Simulation summary

## AsF3 (No. 33), at 4.5 GPa
r²SCAN+D3(BJ) results
wavenumber of the lowest-lying optical phonon at the Brillouin zone centre (negative if imaginary): 29.78 1/cm

## CoAg7 (I4/mmm), on the lattice of CoPd7
GGA-PBEsol results
net spin moment: 0.17 μB/atom

## Mg2ZnCdTe4 (No. 6)
HSE results
theoretical minimum direct energy gap: 2.382 eV

## Cd2HgCu2S5 (No. 160)
r²SCAN+D3(BJ)+SOC results
electronic DOS in a window of about ±0.2 eV centered on the Fermi energy: 0.507 states/eV per atom